DFT results

## monoclinic SnZn$_2$O$_3$ (Cm, monoclinic)
RPBE results
electron band mass: 0.44 m_e